Simulation summary

According to detailed balance with unit sticking on r2SCAN+rVV10//rev-vdW-DF2, the MoOF/Mo(321) adsorption system (remark: the same calculation in rev-vdW-DF2 missed its lab check on binding energies) has a log10 of the desorption rate constant in s⁻¹ (200 °C) of -49.9, a log10 of the desorption rate constant in s⁻¹ (300 °C) of -38.0 and a log10 of the desorption rate constant in s⁻¹ (400 °C) of -29.6.